Calculated properties

Within PBEsol, monoclinic GeCu3O4 (space group Pc) is found to have a mean distance between the germanium site and the 4 closest atoms of 1.793 Å.
GeS2 (space group P21/c) was studied in HSE06+D3, where its mean distance between the germanium site and the 4 closest atoms equals 2.219 Å.